{"formula": "gaseous SeI4", "case": "name: selenium tetraiodide", "xc": "ωB97M-V//ωB97X-D3(BJ)", "remark": "not checked against measurements", "vertical ionization energy [eV]": 8.14, "adiabatic ionization energy (the cation is rearranged) [eV]": 7.43, "adiabatic electron affinity (the anion is rearranged) [eV]": 4.00}
{"formula": "Ru(0001) (clean surface)", "case": "reaction BuNH2 → C4H10N* + H* (by C-H scission; BuNH2 = butylamine), 1.01 nm² cell, gas at 10 Pa", "xc": "transition-state theory on r2SCAN+rVV10", "remark": "this method missed its lab check on sticking probabilities", "Arrhenius activation energy of the reaction from the adsorbed state (250 °C) [eV]": 0.47, "log10 of the prefactor of the reaction from the adsorbed state in s⁻¹ (250 °C)": 12.8, "log10 of the rate constant of the reaction from the adsorbed state in s⁻¹ (250 °C)": 8.3, "log10 of the reverse rate constant in s⁻¹ (250 °C)": 5.0, "log10 of the reaction probability per collision (250 °C)": 0.0}
{"formula": "vacancy-compensated Mg-doped Pca2₁ HfO2, Mg on 3.12% of cation sites and vacancies on 1.56% of O sites", "case": "clamped to the polar phase's (001) plane at +3% biaxial strain, in its own lowest orientation, one quasi-random Hf31MgO63 cell", "xc": "DFT-PBEsol", "remark": "not checked against measurements", "energy relative to the polar Pca21 film [meV per formula unit]": -24.0}
{"formula": "bare TiN(100) surface", "case": "reaction [C4H10O3Si]H* + MoO2Cl2 → [C4H10O3Si]MoOCl2(OH)* at a full inhibitor layer of butyltrihydroxysilane (bound by Si(nBu)(OH)3 → SiC4H11O3* + ½ H2; 5.6 per nm²), 1.78 nm² cell", "xc": "optB88-vdW//r2SCAN+rVV10", "remark": "not checked against measurements; a higher saddle may lie on the way", "transition-state energy (relative to the separated reactants) [eV]": 2.05, "activation barrier (from the adsorbed state) [eV]": 2.51}
{"formula": "H-covered Si0.5Ge0.5(001)-2×1, coherently strained to Si (−2.0% in-plane strain)", "case": "reaction H* + H* → H2(g) (recombinative desorption) at neighbouring atoms of two dimers in one row (Si-H and Si-H), 2.36 nm² cell", "xc": "rev-vdW-DF2//r2SCAN+rVV10", "remark": "not checked against measurements; one random arrangement of the alloy", "reaction energy (to the separated products) [eV]": 2.29, "reaction energy (to the adsorbed products, before desorption) [eV]": 2.22, "desorption energy of the gaseous product [eV]": 0.07}
{"formula": "the gas-phase abstraction Al(CH3)3 + OH → Al(CH2)(CH3)2 + H2O", "xc": "PW6B95-D3(BJ)//ωB97X-D3(BJ)", "remark": "the same calculation in ωB97M-V missed its lab check on activation energies; the saddle lies below the separated products", "activation enthalpy at 298 K (from separated reactants, doublet path) [kJ/mol]": -104.1}
{"formula": "rutile TiO2 with 1 Sn for Ti in 8 formula units", "case": "(110) film at 0% biaxial strain, space group C2/m, the ideal rutile cell's axes a ≤ b, single domain at 0 K and fixed strain", "xc": "DFT (LDA)", "remark": "the same calculation in r2SCAN+rVV10 missed its lab check; undoped rutile TiO2 comes out much too soft", "mean static permittivity": 343, "static permittivity normal to the film": 188, "static permittivity along a": 417, "static permittivity along b": 417, "static permittivity along c": 195}
{"formula": "an isolated pair of neutral H and In atoms", "case": "lowest electronic state found, positive if the In end is positive", "xc": "scalar-relativistic r2SCAN", "dipole moment (0.25 Å apart) [D]": -0.02, "dipole moment (0.3 Å apart) [D]": -0.01, "dipole moment (0.35 Å apart) [D]": -0.01, "dipole moment (0.4 Å apart) [D]": -0.01, "dipole moment (0.45 Å apart) [D]": -0.04, "dipole moment (0.5 Å apart) [D]": -0.08}
{"formula": "aqueous-phase peroxyacetic acid oxidation of the Si-H bond in a Si(GeH3)2(OH)-H cluster representing SiGe", "case": "3 further explicit waters, etchant at 1 mol/L, multistep oxidation", "xc": "PBE0-D3(BJ)/SMD//B3LYP-D4", "remark": "this method missed its lab check", "Gibbs energy of the product complex relative to the separated reactants (25 °C) [kJ/mol]": -421.4}
{"formula": "clean (-111) face of ZrO2 in the monoclinic phase", "case": "Cl atom (bonded to 2 Zr of the surface) of reacted SiCl4 (split into Cl3Si (on O and Zr) and Cl (on Zr)), coverage 0.75 per nm²", "xc": "r2SCAN ΔSCF on r2SCAN+rVV10 geometries", "remark": "not checked against measurements; other products may be lower", "core-level Cl 2p3/2 binding-energy shift (relative to Cl bonded to Si in gaseous SiCl4) [eV]": -3.45, "initial-state part of the Cl 2p3/2 shift (relative to Cl bonded to Si in gaseous SiCl4) [eV]": -1.67, "final-state (screening) part of the Cl 2p3/2 shift (relative to Cl bonded to Si in gaseous SiCl4) [eV]": -1.78}
{"formula": "Ni(cyclo[C(CHCH3)CHCHCHCH])(EtCp) adsorbed on Ni(111)", "xc": "r2SCAN+rVV10//rev-vdW-DF2", "remark": "the same calculation in rev-vdW-DF2 missed its lab check; its magnetic state may differ from rev-vdW-DF2's", "formation energy (against Ni(s), CH4(g) and H2(g)) [eV]": 13.44}
{"formula": "gas-phase dissociative ionization e⁻ + SiMe2(NCO) → SiMe2 + NCO⁺ + 2 e⁻", "xc": "CCSD(T)//ωB97X-D3(BJ)", "remark": "not checked against measurements", "thermochemical threshold energy at 0 K [eV]": 15.73}
{"formula": "methyl-terminated amorphous SiO2 with residual OH (2.8 Si-CH3 and 1.4 OH per nm²), a model of SiOCH", "case": "1,2,4-triazole adsorbed, 1.45 nm² cell", "xc": "optB88-vdW//r2SCAN+rVV10", "remark": "not checked against measurements; one patch of a glass that a learned potential made; the slab may have a lower form", "molecular adsorption energy (negative if bound) [eV]": -1.11}
{"formula": "molybdenite (MoS2)", "sg": "P6_3/mmc", "case": "interstitial titanium", "xc": "r2SCAN+rVV10 with HSE06 band edges", "remark": "a lower state may be missing; such peaks were too low in GaN", "emission peak if radiative (hole capture at charge +1) [eV]": 1.10}
{"formula": "diamond-cubic Ge", "case": "substitutional zinc", "xc": "r2SCAN with HSE06 band edges", "remark": "a further charge may be stable; this method missed its lab check", "highest stable charge [e]": 0.00, "lowest stable charge [e]": -2}
{"formula": "amorphous oxide with a metal composition of In:Ga:Zn = 10:1:1", "case": "In atom (bonded to 7 O; to 6 O without the defect; 3.84 Å from the defect) at an O vacancy holding one H (charge +1; as H on metal; the missing O was bonded to 3 In; nearest metals In at 2.1 Å, In at 2.2 Å, In at 2.3 Å, In at 3.5 Å and In at 3.8 Å)", "xc": "LAK on r2SCAN geometries", "remark": "such values missed their lab check, which had only other elements; a learned potential made the glass; the sign means little, as η is near 1", "quadrupole coupling C_Q of ¹¹⁵In [MHz]": 134}
{"formula": "SiO2/Si0.5Ge0.5(001) strained to Si", "case": "Si dangling bond (backed by two Si and one Ge, a model of the Pb1 centre) near the interface, 1.0 Å into the Si0.5Ge0.5 from interface 1, total charge +1, reaction: Si-H + H on an anion → bare Si + H2", "xc": "hybrid DFT (HSE06)", "remark": "one path at one site in one model; the reactants have a lower arrangement; this method missed its lab check", "energy of the initial state relative to the neutral dangling bond alone, H2 in the gas and a hole at the valence edge of Si0.5Ge0.5 [eV]": 0.36}
{"formula": "H interstitial at the SiO2/Si0.75Ge0.25(110) interface (Si0.75Ge0.25 strained to Si)", "case": "0.1 Å into the Si0.75Ge0.25 from interface 2, bonded to 1 O at charge +1, bonded to 1 Si at charge -1", "xc": "hybrid DFT (HSE06)", "remark": "one site in one model; its depth differs with its charge; this method missed its lab check", "effective correlation energy U (charge 0) [eV]": -0.66}
{"formula": "bare NiAl(110) surface", "case": "N atom (bonded to H, and to 2 Al and Ni of the surface) of intact adsorbed NH, coverage 1.08 per nm²", "xc": "PBEsol ΔSCF on r2SCAN+rVV10 geometries", "remark": "not checked against measurements", "core-level N 1s binding-energy shift (relative to N bonded to 3 H in gaseous NH3, after adding the adsorbate-free surface's work function) [eV]": -3.71}
{"formula": "interstitial O near the orthorhombic HfO2(100)/amorphous SiO2 interface", "case": "1.3 Å into the amorphous SiO2 from interface 1, bonded to 1 O + 1 Si at charge 0, bonded to 1 Hf + 1 Si at charge -2, Fermi level at the VBM of orthorhombic HfO2, against O2 molecules", "xc": "DFT (r2SCAN)", "remark": "one site in one model; not checked against measurements", "formation energy (charge 0) [eV]": 0.87, "formation energy (charge -1) [eV]": 2.59, "formation energy (charge -2) [eV]": 3.40}
{"formula": "reaction 3 Ir(CH2CHCH2)(CO)3(g) + 5/2 Si2H6(g) → Ir3Si5(s) + 3 CH3CHCH2(g) + 9 CO(g) + 6 H2(g)", "xc": "CCSD(T) with measured sublimation enthalpies and rev-vdW-DF2's formation energy of the solid", "reaction enthalpy at 298 K [eV]": -4.38}
{"formula": "thermal ALD of Ir on Ir(111) from Ir(EtCp)(CO)2, then O2, then NH3", "case": "doses: 10 Pa for 2 s then 100 Pa for 10 s then 100 Pa for 10 s, with 5 s purges", "xc": "a mean-field microkinetic model on r2SCAN+rVV10//rev-vdW-DF2 (worse than guessing on published processes)", "remark": "this model missed its lab check; the precursor already loosens a ligand as it lands; the model has no sink for the precursor's carbon, so any that stays limits growth", "lowest temperature of the ALD window (scanned from 50 to 400 °C) [°C]": 325}
{"formula": "Σ17 [001](530) symmetric tilt grain boundary in CsCl-type RuAl", "xc": "DFT-PBEsol", "remark": "not checked against measurements; may depend on the cell's size", "work of separation [J/m²]": 3.85}
{"formula": "gas-phase ion-pair formation e⁻ + TiCp(OH) → Ti(OH)⁺ + Cp⁻ + e⁻", "xc": "ωB97M-V//ωB97X-D3(BJ)", "remark": "not checked against measurements; unsure, as CCSD(T) disagrees", "thermochemical threshold energy at 0 K [eV]": 9.09}
{"formula": "[MoO3(O2)]²⁻ anion in water", "case": "roughly trigonal bipyramidal, singlet, ligand bound by 2 O; ligand, in any protonation state: peroxide", "xc": "B3LYP-D4/C-PCM with no outer waters", "zero-point energy [kJ/mol]": 34.6, "coordination number of Mo": 5}
{"formula": "a-InGaZnO4 model prepared by cooling at 270 K/ps", "case": "O atom (neighbours Ga at 2.01 Å (which has 5 O), In at 2.11 Å (5 O), In at 2.17 Å (6 O); 2.05 Å from the defect) at an O vacancy (charge +2; the missing O was bonded to 3 In and 1 Ga; nearest metals In at 2.0 Å, In at 2.2 Å, Ga at 2.8 Å, In at 2.8 Å and In at 3.5 Å)", "xc": "DFT (r2SCAN)", "remark": "such values missed their lab check; a learned potential made the glass; the structure isn't a minimum in HSE06; includes a lasting rearrangement of the glass", "quadrupole coupling C_Q of ¹⁷O [MHz]": 7.14, "field-gradient asymmetry η": 0.09}
{"formula": "amorphous HfO2 surface with an OH density of 6.7 nm⁻²", "case": "reaction C3H9OSi* + H2O → C3H10OSi + OH* at a full inhibitor layer of hexamethyldisilazane (bound by SiMe3(NHSiMe3) + H* → SiC3H9* + SiC3H11N; 2.5 per nm²), 1.19 nm² cell", "xc": "r2SCAN+rVV10", "remark": "one patch of a glass that a learned potential made", "length of the new O-Hf bond in the product [Å]": 1.95}
{"formula": "gas-phase dissociative ionization e⁻ + AlF3(NCMe) → AlF2(NCMe) + F⁺ + 2 e⁻", "case": "NCMe: acetonitrile", "xc": "PBE0-D3(BJ)//ωB97X-D3(BJ)", "remark": "not checked against measurements", "thermochemical threshold energy at 0 K [eV]": 24.30}
{"formula": "wurtzite BeO", "case": "hydrogen incorporated on the oxygen sublattice, charge -1, H relaxed off the site, like an interstitial beside a vacancy, no free-carrier scattering, 1e20 defects/cm³", "xc": "PBEsol (partly with r2SCAN force constants) + T-matrix and Boltzmann transport", "remark": "the same calculation in r2SCAN missed its lab check on dopants that give free carriers", "mean phonon-defect scattering rate from the mass change alone (3 THz) [ns⁻¹]": 0.13, "mean phonon-defect scattering rate from the mass change alone (4 THz) [ns⁻¹]": 0.39, "mean phonon-defect scattering rate from the mass change alone (6 THz) [ns⁻¹]": 1.7, "mean phonon-defect scattering rate from the mass change alone (8 THz) [ns⁻¹]": 4.7, "mean phonon-defect scattering rate from the mass change alone (12 THz) [ns⁻¹]": 30, "mean phonon-defect scattering rate from the mass change alone (16 THz) [ns⁻¹]": 51}
{"formula": "gaseous Ga(OH)3", "case": "name: trihydroxogallium", "xc": "binary-encounter-Bethe (BEB) theory on Hartree-Fock orbitals with an ωB97M-V threshold", "remark": "not checked against measurements", "peak total electron-impact ionization cross section [Å²]": 7.93, "electron energy at the peak of the ionization cross section [eV]": 98}
{"formula": "gaseous SnMe2(NMe2)", "case": "name: (dimethylamido)dimethyltin", "xc": "ωB97M-V//ωB97X-D3(BJ)", "Sn 5p share of the orbital emptied by vertical ionization [%]": 46, "Sn 5s share of the orbital emptied by vertical ionization [%]": 17, "C 2p share of the orbital emptied by vertical ionization [%]": 13, "N 2p share of the orbital emptied by vertical ionization [%]": 12, "H 1s share of the orbital emptied by vertical ionization [%]": 6, "root-mean-square radius of the orbital emptied by vertical ionization [Å]": 2.0}
{"formula": "ion-pair production in the gas phase (e + GaH3(C2H4) → GaH2(C2H4)⁺ + H⁻ + e)", "xc": "B2GP-PLYP-D3(BJ)//ωB97X-D3(BJ)", "remark": "not checked against measurements", "thermochemical threshold energy at 0 K [eV]": 8.91}